Simulation summary

1. Ge₃S₂SnTe₂ (space group Pm, no. 6), Sb_Ge (next to 1 S), 1 in every 12 substituted: PET-OMAD-S (machine-learned potential) substitution energy 0.44 eV
2. niobium tungsten sulfide NbW₄S₁₀ (space group Cm, no. 8), neutral V_S (site 3 of 10), cell size N_atoms = 30: DFT-LDA density of states within about 0.4 eV of the Fermi level 0.283 states/eV per atom
3. B₂CaPdPt₆Sr₂ (space group P1̄, no. 2), neutral V_Sr, 36-site supercell, all Δμ = 0 relative to the elemental phases: r2SCAN meta-GGA formation energy 2.26 eV
4. β-dialuminium titanium pentaoxide, W_Ti, 1 in every 6 substituted: DD-r²SCANH theoretical widest gap near the Fermi level 3.230 eV, theoretical gap between filled and empty levels 2.665 eV, net spin moment of the cell 2 μB